{"compound": "Mo2LaSrO8", "space_group": "I-4, #82", "method": "r2SCAN+U", "net magnetic moment [μB per atom]": 0.00}